Simulation summary

- reaction Al(N(CH3)2)(CH3)2* → Al(N(CH3)2)(CH3)* + CH3* on Al-terminated γ-TiAl(110): harmonic transition-state theory on r2SCAN+rVV10//rev-vdW-DF2 (remark: the same calculation in rev-vdW-DF2 missed its lab check on barriers; no saddle was found on the path; the slab's lower magnetic state isn't used) log10 of the backward rate constant in s⁻¹ (300 °C, per site at unit coverages) 11.3, log10 of the reaction probability per collision from the gas (300 °C) 0.0
- decomposition of surface-bound SiIN(CH₃)₂ to surface-bound N(CH₃)₂ and SiI on silicon-terminated tetragonal MoSi₂(112): harmonic transition-state theory on rev-vdW-DF2 (remark: this method missed its lab check on barriers; the surface itself rearranges) log10 of the backward rate constant in s⁻¹ (300 °C, per site at unit coverages) 10.4
- Al(CH₃)Br₂* → Al(CH₃)Br* + Br* on Mo(110): harmonic transition-state theory on r2SCAN+rVV10//rev-vdW-DF2 (remark: the same calculation in rev-vdW-DF2 missed its lab check on barriers; a bond is so stretched that an adsorbate may be little more than its pieces; no saddle, as the path falls straight to the products; a reactant or product has no intact minimum; further bonds break past the saddle) log10 of the backward rate constant in s⁻¹ (300 °C, per site at unit coverages) 5.6
- splitting of chemisorbed SiH₃Cl into adsorbed SiH₃ and a chlorine adatom on Si-terminated C54-type TiSi₂(111): harmonic transition-state theory on RPBE//rev-vdW-DF2 log10 of the backward rate constant in s⁻¹ (300 °C, per site at unit coverages) 7.2, log10 of the reaction probability per collision from the gas (300 °C) -9.5
- reaction Ru(cyclo[C(CHCH3)CHCHCHCH])(dmpd)* → Ru(dmpd)* + cyclo[C(CHCH3)CHCHCHCH]* on Ru(10-11), dmpd: 2,4-dimethylpentadienyl: harmonic transition-state theory on RPBE//rev-vdW-DF2 (remark: the barrier may be too low, as DFT didn't follow the whole path; the saddle is mainly another motion than the bond's breaking) log10 of the backward rate constant in s⁻¹ (300 °C, per site at unit coverages) -0.1
- reaction Rh(C2H4)2(acac)* + O* → Rh(C2H4)2* + CH3C(O)2CHC(CH3)O* on Rh(211), acac: acetylacetonate: harmonic transition-state theory on rev-vdW-DF2 (remark: this method missed its lab check on barriers; a pose with a barely broken bond is lower; only an estimate, as no saddle converged) log10 of the backward rate constant in s⁻¹ (300 °C, per site at unit coverages) 3.9
- reaction Mo((CH3)3CNH)N* → Mo((CH3)3CN)N* + H* on Mo/N-terminated β-Mo2N(001): harmonic transition-state theory on rev-vdW-DF2 (remark: this method missed its lab check on barriers; the program warned about an electronic state) log10 of the backward rate constant in s⁻¹ (300 °C, per site at unit coverages) 2.2
- breakdown of Ir(C₂H₄)(CO)₃ already adsorbed on iridium (111) into Ir(CO)₃* and C₂H₄*: harmonic transition-state theory on RPBE//rev-vdW-DF2 (remark: an earlier saddle may be higher) log10 of the backward rate constant in s⁻¹ (300 °C, per site at unit coverages) 0.8